Computed values

(010)-oriented Sn5BiSe6 surface (C2/m, monoclinic), 6.2 Å film / DFT (r2SCAN) / nearest-neighbor distance averaged over all atoms 2.944 Å / separation of the film's two opposite outermost atomic planes 4.044 Å / shortest interatomic distance d_min 2.937 Å
(100)-oriented ordered ZrIn0.5Al0.5 surface (I-4m2, tetragonal), 8.3 Å film / TM / work function Φ 3.8 eV
ThOHCl (R-3m, rhombohedral), freestanding sheet, 3 layers / r2SCAN+D3(BJ) / CBM depth below vacuum 3.8 eV
FePt (C2/m), (100) surface, 4.3 Å film / DFT-PBEsol / computed Eg 0.0 eV; vs observed: bulk FePt (P4/mmm): band gap 0 eV (metallic, no gap)
Au8Ga3Sn2 (C2/m, monoclinic), Ge atom occupying a Ga lattice site (8-fold site), 1 in 6 / DFT-PBEsol / density of electronic states g(E) within roughly 0.4 eV on either side of the Fermi level 0.312 states/eV per atom
La2IrRh2Hg (C2/m, monoclinic) / PET-MAD-S 1.6 (machine-learned potential) / S-wave velocity of the polycrystalline material 1.804 km/s / Debye temperature from elastic wave velocities 222.1 K
FeCoNi3 (R3m, rhombohedral) / DFT (LDA) (remark: doubtful: it includes the strain energy of another functional's geometry) / E_form 0.0 eV/atom
Cs2K2OsO4 (C2/m, monoclinic) / AM05 / net spin moment 0.2 μB/atom
V2Cr3 (I4/mmm, tetragonal), neutral Cr vacancy defect (14-fold site), 25-atom cell, V-rich / DFT-PBEsol / formation energy 3.3 eV
Sc2Sn (P4/nmm, tetragonal) / DFT (r2SCAN) / cell length a 4.278 Å / length of lattice vector c 7.835 Å / ρ 4.833 g/cc / nearest-neighbor distance averaged over all atoms 3.003 Å / average distance from Sn to its 9 nearest neighbors 3.051 Å
YPdAs (P31m, trigonal), neutral As vacancy defect (next to 3 Pd and 6 Y), 27-atom cell, from the pure elements / DFT (LDA) (remark: doubtful: it includes the strain energy of another functional's geometry) / formation energy 4.4 eV
NiCu15 (P-6m2, hexagonal), neutral H in an interstitial position, 48-atom cell, Cu-rich / DFT-PBEsol / formation energy 0.0 eV
Ta2Mn3Si (P63/mmc, hexagonal) / PET-OMat-S (machine-learned potential) / volume 13 A^3/atom
trigonal Na3InCl6 (P-31c), Br substituting for Cl, 1 in 24 / DFT (r2SCAN) / substitutional energy 0.4 eV
Sr2Ca6Ir (Fm-3m, cubic) / hybrid DFT (HSE06) / computed Eg 0.0 eV
(010)-oriented Ba2HfOS3 surface (Immm, orthorhombic), 5.0 Å film / TM / CBM depth below vacuum 2.0 eV
AgCuHgGeSe4 (I-4, tetragonal), In atom occupying a Hg lattice site, 1 in 4 / DFT (LDA) (remark: doubtful: it includes the strain energy of another functional's geometry) / substitutional energy -0.3 eV
(101)-oriented MgV2Ir3 surface (P4/mmm, tetragonal), 8.2 Å film / HISS / work function Φ 4.3 eV
MoVPt2Se8 (P2, monoclinic) / rev-vdW-DF2 (remark: doubtful) / reflectance at 589 nm 46.90 % / real refractive index (589 nm) 3.917 / extinction coefficient k at 589 nm 2.308 / real refractive index (193 nm) 1.568 / extinction coefficient k at 193 nm 1.688
Ti3Sn (Pm-3m), Bi substituting for Sn, 1 in 8 / DFT (r2SCAN) / cell length a 4.162 Å / average nearest-neighbor distance at the 12-coordinate dopant site 2.982 Å / per-atom volume change ΔV/V0 0.521 %
MgCu2SnTe4 (I-42m, tetragonal), Ga atom occupying a Sn lattice site, 1 in 4 / hybrid DFT (HSE06) / computed largest gap near EF 0.949 eV / computed energy gap between occupied and unoccupied states 0.000 eV
MnRhP (P-62m, hexagonal), As atom occupying a P lattice site (next to 3 Mn and 6 Rh), 1 in 9 / hybrid DFT (HSE06) / density of electronic states g(E) within roughly 0.4 eV on either side of the Fermi level 0.375 states/eV per atom / DOS spin polarization near EF -12.85 % / net spin magnetization integrated over the cell 31.67 μB / highest spin magnetic moment among all atomic sites 4.065 μB
TiSiSb (P4/nmm), (100) surface, 7.2 Å film / DFT (r2SCAN) / work function Φ 4.3 eV
MgZn5S5Se (P3m1, trigonal), Te atom occupying a Se lattice site, 1 in 4 / MACE-MPA-0 (machine-learned potential) / substitutional energy 0.9 eV